Simulation summary

DFT-HSE06 run on CaMnOS (Cmc21), (100) surface, 3.7 Å film (remark: not the ground state; doubtful: the cells may differ in a second way, such as a distortion that only some of them made, so their differences needn't come from the stated change) finished: surface energy γ = 0.72 J/m²
HSE03 run on NbTi2Si2 (P4/mbm), Sc substituting for Ti (Sc_Ti), 1 in every 12 substituted finished: N(E) within ~0.4 eV of EF = 0.449 states/eV per atom
DFT-r2SCAN run on Ga2Co (Cmcm), (001) slab, 6.9 Å slab finished: work function φ = 4.49 eV
DFT-PBEsol run on SnAu4Sr (F-43m), neutral Au-on-Sn antisite (Au_Sn), 24-atom supercell, referenced to the pure elements (remark: doubtful) finished: E_form = 0.24 eV